Computed values

Calculations on Tl-site Zn in ThTl2Au2Te4 [C2/m] (1 in every 8 substituted) with GGA-PBEsol yield a substitutional energy of 1.28 eV. With GGA-PBEsol, we obtain for Pd-site Bi in PdIn [Pm-3m] (1 in every 16 substituted) a substitutional energy of 2.91 eV. Calculations on S-site P (site 3 of 3) in SrAg2GeS3Se [P1] (1 in every 12 substituted) with HSE (remark: doubtful: it includes the strain energy of another functional's geometry) yield a substitutional energy of 1.87 eV. With r2SCAN+D3(BJ), we obtain for La-site K in Mg2LaAg [F-43m] (1 in every 8 substituted) a substitutional energy of 2.15 eV. Calculations on Al substituting for Sn in L12 Ni3Sn [Pm-3m] (1 in 8) with GGA-PBEsol yield a substitutional energy of -0.67 eV. With r2SCAN+rVV10, we obtain for Sc-site Lu in scandium aluminate perovskite (1 in every 8 substituted) a substitutional energy of -0.05 eV. With r2SCAN+D3(BJ), we obtain for S-site As (next to 6 Mg) in ordered Mg0.75Cd0.125Zn0.125S [P4/mmm] (1 in every 16 substituted) a substitutional energy of 3.63 eV. Calculations on In substituting for Zr in ZrV2O7 [Pa-3] (1 in 4) with r²SCAN yield a substitutional energy of 8.28 eV. With HSE, we obtain for N-site O (site 4 of 4) in YScN2 [Cmmm] (1 in every 24 substituted) (remark: doubtful: it includes the strain energy of another functional's geometry) a substitutional energy of -3.15 eV. Calculations on substitutional Hf in bcc tantalum (1 in every 32 substituted) with r2SCAN+rVV10 (remark: doubtful: it includes the strain energy of another functional's geometry) yield a substitutional energy of 0.41 eV. Calculations on Mg-site Co in magnesium aluminate spinel [Fd-3m] (1 in every 8 substituted) with r²SCAN yield a substitutional energy of 3.71 eV. With HSE, we obtain for Cu-site Mn in Zr2CuP [Amm2] (1 in every 7 substituted) a substitutional energy of 1.88 eV. Calculations on Si substituting for Al (5-fold site) in Ca2MgZn4Al3 [C222] (1 in 9) with r²SCAN (remark: doubtful: it includes the strain energy of another functional's geometry) yield a substitutional energy of -0.36 eV. With HSE, we obtain for Cd substituting for Ge (site 1 of 2) in Ge [P43212] (1 in 48) a substitutional energy of 1.72 eV. With TM, we obtain for S-site Sb in InHS [P-1] (1 in every 8 substituted) (remark: doubtful: it includes the strain energy of another functional's geometry) a substitutional energy of 2.58 eV. With r2SCAN+SOC, we obtain for In-site Sn in HgIn2PbCl4 [C2/m] (1 in every 6 substituted) a substitutional energy of 1.21 eV.